Crystal & Space group & Case & Theory & Remark & Result \\
\hline
Zr & No. 194 & Cu impurity & RPBE on r2SCAN geometries & the same calculation in r2SCAN missed its lab check; this route is in doubt & activation energy for interstitial diffusion at equilibrium, referenced to the most stable site 1.45 eV \\
CoSi2 & No. 225 & Ta impurity, chemical potentials bounded by the elemental phases or spontaneous vacancy formation, competing compounds not considered & optB86b-vdW on r2SCAN geometries & not checked against measurements & Q_int (equilibrium, Co-rich, from the most stable site) 3.39 eV; Q_int (equilibrium, Si-rich, from the most stable site) 2.86 eV \\
Ti2N & No. 136 & Ta impurity, chemical potentials bounded by the elemental phases or spontaneous vacancy formation, competing compounds not considered & RPBE on r2SCAN geometries & not checked against measurements & Q_int (equilibrium, Ti-rich, from the most stable site) 6.41 eV; Q_int (equilibrium, N-rich, from the most stable site) 8.19 eV \\
TiC & No. 225 & Mn impurity, chemical potentials bounded by the elemental phases or spontaneous vacancy formation, competing compounds not considered & DFT-r2SCAN & not checked against measurements & Q_int (equilibrium, Ti-rich, from the most stable site) 5.87 eV; Q_int (equilibrium, C-rich, from the most stable site) 6.67 eV \\
WC & No. 187 & Co impurity, chemical potentials bounded by the elemental phases or spontaneous vacancy formation, competing compounds not considered & optB86b-vdW on r2SCAN geometries & not checked against measurements & Q_int (equilibrium, W-rich, from the most stable site) 5.94 eV; Q_int (equilibrium, C-rich, from the most stable site) 6.43 eV \\
TiSi2 & Fddd & dissolved Mg, rich limits set by the pure elements or spontaneous vacancies, ignoring other compounds & DFT-r2SCAN & not checked against measurements; a lower, disordered structure isn't counted; this route is in doubt & Q_int (equilibrium, Ti-rich, from the most stable site) 3.49 eV; Q_int (equilibrium, Si-rich, from the most stable site) 2.79 eV \\
TaC & No. 225 & Si impurity, chemical potentials bounded by the elemental phases or spontaneous vacancy formation, competing compounds not considered & RPBE on r2SCAN geometries & not checked against measurements & Q_int (equilibrium, Ta-rich, from the most stable site) 7.68 eV; Q_int (equilibrium, C-rich, from the most stable site) 8.10 eV \\
MoSi2 & No. 139 & Li impurity, chemical potentials bounded by the elemental phases or spontaneous vacancy formation, competing compounds not considered & DFT-r2SCAN & not checked against measurements; may not be converged with the cell's size; this route is in doubt & Q_int (equilibrium, Mo-rich, from the most stable site) 5.14 eV; Q_int (equilibrium, Si-rich, from the most stable site) 4.43 eV \\